First-principles data

YSc₃AlN₅ (space group R3m, no. 160) by LDA (remark: doubtful: the gap is so narrow that the bands may be crossed or inverted) -> calculated bandgap 0.04 eV
SnNCl (space group P3m1, no. 156), -3% uniaxial strain parallel to [1-100] by PBE+D3(BJ) -> a-axis lattice constant 3.354 Å, c lattice constant 5.566 Å, mass density 5.039 g cm⁻³, mean nearest-neighbour (NN) spacing 2.233 Å, shortest Cl–X distance (X in the first shell) 2.568 Å, longest Cl–neighbour distance in the first coordination sphere 2.900 Å
InGa₂AlO₆ (space group R3, no. 146) by PBEsol -> lowest zone-center optical phonon frequency (negative if imaginary) 149.7 1/cm, mean electronic dielectric constant ε_∞ 4.257, long-wavelength index of refraction (isotropic average) 2.063, Δn (n_e − n_o) -0.027
CuIn₂Al₃O₈ (space group Cm, no. 8) by LDA (remark: doubtful: it includes the strain energy of another functional's geometry) -> formation enthalpy -2.45 eV per atom